We ran r²SCAN+rVV10 on a freestanding Hf₀.₅Zr₀.₅O₂ membrane with (112) faces and 7 cation layers, derived from the tetragonal P42/nmc polymorph (indexed on a 3.6 × 3.6 × 5.2 Å cell, Hf and Zr in alternate planes, bare) (remark: not checked against measurements; it may have no barrier to the lower form; only metastable) and found that its effective coordination number in cation layer 7, counted from the surface with the higher vacuum level is 5.2.